DFT results

When Ba2V3O9 in P21, monoclinic is calculated with r2SCAN+U, the calculated minimum direct band gap is 1.71 eV.